Simulation summary

| Formula | Space group | System | Theory | Remark | Formation energy E_f [eV] |
|---|---|---|---|---|---|
| Al2C2HfTi3 | P3m1, #156 | neutral titanium monovacancy (site 1 of 3), 32-atom cell, μi = μi(pure element) | r2SCAN+SOC | - | 6.1 |
| GeIn3O6 | Cmc21, #36 | neutral germanium-on-indium antisite defect (5-fold site), 40-atom cell, μi = μi(pure element) | HSE06 | doubtful: it includes the strain energy of another functional's geometry | 0.5 |